First-principles data

[B3LYP-D4/C-PCM] first transition state in the aqueous cleavage of the Si-As bond of SiH2(OH)-AsH2 (a cluster model of arsenic-doped silicon) by OH⁻, 3 further explicit waters, etchant at 1 mol/L, associative path; at this point: Si-O forms and H transfer: Si-As distance (bond to the leaving group) = 2.377 Å, magnitude of the imaginary frequency = 81 cm-1, Si-O distance (forming bond) = 2.681 Å, angle between the forming bond and the bond to the leaving group = 78 degrees
[B3LYP-D4/C-PCM] second transition state in the aqueous oxidation of the Si-As bond of Si(OH)3-AsH2 (a cluster model of arsenic-doped silicon) by H2O2, 3 further explicit waters, etchant at 1 mol/L, multistep oxidation; at this point: H transfer: Si-As distance (bond to the leaving group) = 2.411 Å, magnitude of the imaginary frequency = 458 cm-1
[B3LYP-D4/C-PCM] third transition state in the aqueous cleavage of the Si-As bond of Si(OH)3-AsH2 (a cluster model of arsenic-doped silicon) by HF2⁻, 3 further explicit waters, etchant at 1 mol/L, associative path; at this point: H transfer: Si-As distance (bond to the leaving group) = 4.004 Å, magnitude of the imaginary frequency = 820 cm-1
[B3LYP-D4/C-PCM] the second intermediate in the aqueous cleavage of the Si-As bond of Si(OH)3-AsH2 (a cluster model of arsenic-doped silicon) by HF, 3 further explicit waters, etchant at 1 mol/L, associative path; at this point: with the bond broken and a new group on the center: Si-As distance (bond to the leaving group) = 3.899 Å, Si-F distance (new bond) = 1.611 Å, angle between the new bond and the bond to the leaving group = 159 degrees